First-principles data

zinc-blende ZnSe, Ru dopant on a Zn site, on 1 of 16 sublattice sites / DFT-LDA (remark: doubtful: it includes the strain energy of another functional's geometry) / substitution energy: 3.87 eV
thortveitite (scandium disilicate) (C2/m), Br dopant on an O site (site 3 of 3), on 1 of 21 sublattice sites / r²SCAN / substitution energy: 6.84 eV
Ag3CuAl2 (P3m1), Ga substituting for Al (site 2 of 2), 1 in 8 / HSE / substitution energy: 0.08 eV
orthorhombic Sc-Co-Al compound Sc3CoAl5 (Amm2), Ir dopant on a Co site, on 1 of 4 sublattice sites / r²SCAN / substitution energy: -1.68 eV
cubic hafnium zinc nitride (Hf3Zn3N) (Fd-3m), Sb dopant on a Hf site, on 1 of 12 sublattice sites / PET-OMat-S (machine-learned potential) / substitution energy: 2.55 eV
BaAu2Ga2 (I4/mmm), Ag substituting for Au, 1 in 10 / PET-OMAD-S (machine-learned potential) / substitution energy: 0.75 eV
orthorhombic Ti-Ta-Mo compound Ti3TaMo8 (Immm), Cr dopant on a Mo site (next to 9 Mo, 2 Ta and 3 Ti), on 1 of 24 sublattice sites / r²SCAN / substitution energy: 0.72 eV
tetragonal Y-Ru-Sn compound YRu4Sn6 (I-42m), Si dopant on a Sn site (site 1 of 2), on 1 of 18 sublattice sites / GGA-PBEsol / substitution energy: -0.26 eV
tetragonal Rh-Pd-Ga compound RhPdGa (I4mm), Cd dopant on a Pd site, on 1 of 9 sublattice sites / SevenNet-l3i5 (machine-learned potential) (remark: doubtful: it relaxed to a cell whose proportions differ from the given one's by over 8%) / substitution energy: -0.22 eV
orthorhombic magnesium zirconium nitride (MgZr3N) (Cmcm), Mo dopant on a Zr site (15-fold site), on 1 of 18 sublattice sites / GGA-PBEsol / substitution energy: 1.45 eV
hexagonal Ti5Si3 (pentatitanium trisilicide) (P6_3/mcm), Sb dopant on a Si site, on 1 of 18 sublattice sites / PET-MAD-S 1.6 (machine-learned potential) / substitution energy: 0.87 eV
Sb2AsS2 (C2/m), Sn substituting for As, 1 in 6 / r²SCAN+rVV10 (remark: doubtful: it includes the strain energy of another functional's geometry) / substitution energy: 0.78 eV
rhombohedral calcium nickel oxide (CaNiO3) (R-3c), Na dopant on a Ca site, on 1 of 8 sublattice sites / PET-OMAD-S (machine-learned potential) / substitution energy: 4.72 eV
Nb3WV2C6 (Pm), Ta substituting for Nb (site 3 of 3), 1 in 6 / HSE / substitution energy: -0.15 eV
FrAuCl3 (I4/mmm), Te substituting for Cl (site 1 of 2), 1 in 24 / GGA-PBEsol (remark: doubtful) / substitution energy: 2.50 eV
tetragonal Mn-Zn-Ga compound MnZnGa2 (P4/mmm), Mg dopant on a Mn site, on 1 of 8 sublattice sites / HSE / substitution energy: 0.41 eV